Hf<sub>2</sub>TiMoSi<sub>2</sub> in P2<sub>1</sub>/m / DFT (PBEsol) / incompressibility 173 GPa